Ga2ScInO6 (R3), -2% biaxial strain in the (0001) plane
functional: PBEsol
V/N: 10.6 Å³/atom